1. calcium iridium boride CaIr₃B₄ (P6₃/m, no. 176): PBEsol density 12.56 g/cm³, states at Fermi level 0.26 per eV per atom